## initially bare α-Al2O3(0001), after replacing 5.1 O per nm² by 2 Br each, 1.37 nm² cell
r2SCAN+rVV10 results
remark: a rebuilt layer, which a real surface needn't reach
mean Bader charge before modification of surface Al bonded to 1 Br of the added atoms: 2.57 e
mean net atomic charge (Bader) after modification, surface Al with 1 added Br neighbors: 2.55 e
⟨d(Al–O)⟩ of the intact back bonds before modification for surface Al bonded to 1 of the added Br atoms: 1.824 Å
mean bond distance from surface Al carrying 1 added Br to its back-bonded O neighbors, intact bonds, after modification: 1.856 Å

## AlN(10-10), with one NH2 on each top Al and one H on each top N, after adsorbing 1.1 HF per nm², simulation cell with a 0.93 nm² cross-section parallel to the surface
r2SCAN+rVV10 results
mean Bader charge before modification of surface Al bonded to 1 F of the added atoms: 2.51 e
mean net atomic charge (Bader) after modification, surface Al with 1 added F neighbors: 2.53 e
⟨d(Al–N)⟩ of the intact back bonds before modification for surface Al bonded to 1 of the added F atoms: 1.898 Å
mean bond distance from surface Al carrying 1 added F to its back-bonded N neighbors, intact bonds, after modification: 1.876 Å

## initially clean monoclinic HfO2(-111) with 0.8 HCl per nm² adsorbed, simulation cell with a 1.31 nm² cross-section parallel to the surface
r2SCAN+rVV10 results
mean Bader charge before modification of surface O bonded to 1 H of the added atoms: -1.25 e
mean net atomic charge (Bader) after modification, surface O with 1 added H neighbors: -1.30 e
⟨d(O–Hf)⟩ of the intact back bonds before modification for surface O bonded to 1 of the added H atoms: 1.968 Å
mean bond distance from surface O carrying 1 added H to its back-bonded Hf neighbors, intact bonds, after modification: 2.159 Å

## I-covered Al(111) at a coverage of 4.8 I atoms/nm², starting from the clean surface, simulation cell with a 0.83 nm² cross-section parallel to the surface
r2SCAN+rVV10 results
mean Bader charge before modification of surface Al bonded to 1 I of the added atoms: 0.01 e
mean net atomic charge (Bader) after modification, surface Al with 1 added I neighbors: 0.32 e
dbb(Al–Al), mean over intact back bonds, before modification, surface Al bonded to 1 added I: 2.833 Å
mean interatomic distance along intact Al–Al back bonds in the modified surface, for surface Al binding 1 added I: 2.853 Å

## originally pristine α-quartz SiO2(0001) siloxane surface that has adsorbed 7.0 HF per square nanometer, simulation cell with a 1.44 nm² cross-section parallel to the surface
r2SCAN+rVV10 results
remark: a rebuilt layer, which a real surface needn't reach
initial mean Bader charge on lifted surface O with 1 bonds to added H: -1.67 e
⟨q_Bader⟩ after modification, lifted surface O bonded to 1 added H: -1.48 e
mean d(O–Si) of intact back bonds before modification (lifted surface O bearing 1 added H): 1.613 Å
mean bond length after surface treatment for the retained back bonds to silicon of a lifted surface oxygen atom binding 1 added H: 1.617 Å